First-principles data

When a C dangling bond (backed by three Si) with added F near the interface of SiO2 on 4H-SiC(11-20) (0.9 Å into the 4H-SiC from interface 1) is calculated with HISS (remark: one site in one model; shallow levels aren't counted; a lower structure may be missing), the stable charge state q for all Fermi levels in the 4H-SiC gap is 0.00 e.